First-principles data

Formula  Symmetry  Method  Net moment [μB per atom]
tetragonal GaNbTe  P4/nmm  r²SCAN+rVV10  0.00
rhombohedral Hg₆Mg₅Sr₃Te₂  R3̄m  r²SCAN+rVV10  0.00
orthorhombic cadmium silicon arsenide  Pna2₁  r²SCAN+rVV10  0.00
karrooite (magnesium dititanate)  Cmcm  r2SCAN  0.00
Ni3P  Pnma  PBEsol  0.00
tetragonal CaNi₂Zn₂  I4/mmm  r2SCAN  0.00
cubic AsNSr₃  Pm3̄m  r²SCAN+rVV10  0.00
CaC2-type yttrium dicarbide  -  r²SCAN+rVV10  0.00
Sr2Zn5Si3  P4mm  r2SCAN  0.00
monoclinic Ge₂MgO₆Sr  C2/m  HSE06  0.00
orthorhombic CsLuO₂  Ima2  r2SCAN  0.00
rhombohedral BiRbSe₂  R3̄m  r²SCAN+rVV10  0.00
tetragonal BC₂Zr₂  I4/mmm  r2SCAN  0.00
BaCdSbCl  P4/nmm  r2SCAN  0.00
tetragonal H₃TaTi  P4/nmm  r2SCAN  0.00
tetragonal C₄N₄PdZn  P4₂/mcm  r2SCAN  0.00
rhombohedral F₃Ge  R3̄  r2SCAN  0.00
monoclinic AgClS₃Sb₂  P2₁/m  r²SCAN+rVV10  0.00
trigonal CuF₆Hg₂Sb  P3̄1m  r²SCAN+rVV10  0.00
orthorhombic SSeSn₂  Pmn2₁  r²SCAN+rVV10  0.00
cubic AgNaPo₆  Pm3̄m  r²SCAN+rVV10  0.00
tetragonal H₂KSe₂Tl  I4/m  r2SCAN  0.00
NaCaLaN2  P3m1  r²SCAN+rVV10  0.00
VO2(OH)  Cc  r2SCAN  0.00
orthorhombic H₂IKS  Pmma  rev-vdW-DF2  0.00
tetragonal AgBiBr₆Rb₂  I4/m  r²SCAN+rVV10  0.00
ScInOBr2  Pmmn  r²SCAN+rVV10  0.00
monoclinic La₂PbS₄  Cc  r²SCAN+rVV10  0.00
hexagonal Bi₃SbTh₅  P6₃/mcm  r²SCAN+rVV10  0.00
tetragonal Li₅SbTl₂  I4/mmm  r2SCAN  0.00
rhombohedral AlBe₂La  R3̄m  r2SCAN  0.00
tetragonal B₂Co₂Y  I4/mmm  r²SCAN+rVV10  0.00